Formula; System; Functional; Remark; ΔEsw (switching barrier) [meV per formula unit]
wurtzite AlN co-doped with Zn (25% of cation sites) and Sn (25% of cation sites); stress-free, single Al₂₄Zn₁₂Sn₁₂N₄₈ special quasirandom structure, lowest-barrier path found without constraints for polarization reversal in 48 formula units; PBEsol; not checked against measurements; 87.8